rev-vdW-DF2 run on Rh(MeCp)(chd) adsorbed on Rh(211), chd: 1,3-cyclohexadiene finished: shortest bond from adsorbate Rh to surface Rh = 2.70 Å, shortest bond from adsorbate C to surface Rh = 2.04 Å, longest C-C bond length within the adsorbate = 1.54 Å, longest Rh-C bond length within the adsorbate = 2.32 Å